formula & system & theory & result \\
\hline
clean molybdenum (110) surface & ordered monolayer of the phosphonic acid C18H39O3P (R-PO(OH)2 → RPO3H* + ½ H2, R = octadecyl), coverage 4.77 molecules nm⁻², 1 per surface cell & rev-vdW-DF2 & gauche defect count of the molecular tails 0 per cell; mean number of surface anchoring bonds 3 per molecule; average distance from the adsorbate's O to the surface Mo atoms it is bonded to 2.27 Å \\
unmodified TiN (100) surface & ordered monolayer of the carboxylic acid C5H10O2 (R-COOH → RCOO* + ½ H2, R = butyl), coverage 3.74 molecules nm⁻², 1 per surface cell & rev-vdW-DF2 & gauche defect count of the molecular tails 0 per cell; mean number of surface anchoring bonds 2 per molecule; average distance from the adsorbate's O to the surface Ti atoms it is bonded to 2.08 Å \\